Simulation summary

The (103) surface of NdCo2B2 (I4/mmm) (no spin) was studied in DFT (r2SCAN), where its E_surf equals 2.1 J/m^2.
Within DFT (r2SCAN), cubic H6 La1 Na1 Os1 (F-43m) is found to have a formation enthalpy of -0.6 eV atom⁻¹.
tetragonal Ga11 Ti4 Zn1 (P4mm) was studied in DFT (r2SCAN), where its density ρ equals 6.94 g cm⁻³, its E_compound − E_competing phases equals 16 meV per atom, its cohesive energy per atom equals 3.60 eV atom⁻¹ and its N(EF) equals 0.27 per eV per atom.
tetragonal Ag1 Ga1 Te3 Zn1 (P-4) was studied in r2SCAN+rVV10, where its magnetization M equals 0.0 μ_B/atom.
An As monovacancy (V_As) in cubic ordered In0.875Al0.125As (F-43m) was studied in a hydrogen-like model (on r2SCAN+rVV10's band mass) (remark: a hydrogen-like estimate), where its donor level below the CBM (DD-RSH-CAM) equals 0.00 eV.
Within RPBE, hexagonal Mn5 Sn3 (10-10) (P6_3/mcm) is found to have a H adsorption energy (RPBE) of -0.12 eV.
tetragonal ordered Mg0.25Hg0.5Cd0.25Te (I-42m) was studied in r2SCAN+rVV10, where its formation enthalpy equals -0.5 eV atom⁻¹.
GaS (R-3m) was studied in rev-vdW-DF2, where its density ρ equals 3.84 g cm⁻³ and its E_compound − E_competing phases equals 5 meV per atom. Measurements on GaS (hexagonal, P63/mmc) find a density of 3.75 g/cm³.
Within DFT (r2SCAN), monoclinic Se4 Ti1 V2 (C2/m) is found to have an average volume per atom of 20 Å³/atom.
LaZnTl (P63/mmc) was studied in DFT (r2SCAN), where its highest magnetic moment on any atom equals 0.06 μB, its saturation magnetic polarisation Js equals 0.02 T and its magnitude of the spin polarisation P at the Fermi energy equals 2 %.
rhombohedral Pd3 Rh2 (0001) (R-3m) (slab: large) was studied in RPBE, where its S adsorption energy (RPBE) equals -1.142 eV.
Within hybrid DFT (HSE06), Ca7CuV8O16 (C2) is found to have an average volume per atom of 11 Å³/atom.
Within hybrid DFT (HSE06), monoclinic Bi1 S6 Y3 (P2_1/m) is found to have a computed smallest direct band-gap energy Eg,dir of 2.65 eV and a computed Eg^SOC of 2.03 eV.
tetragonal yttrium difluoride (YF2) (I4/mmm) was studied in DFT (r2SCAN), where its average volume per atom equals 14 Å³/atom.
tetragonal In2 P4 Sn1 Zn1 (I-4) was studied in DFT (r2SCAN), where its formation enthalpy equals -0.3 eV atom⁻¹.
orthorhombic copper germanium sulfide (Cu2GeS3) (Imm2) was studied in DFT (r2SCAN), where its average volume per atom equals 18 Å³/atom.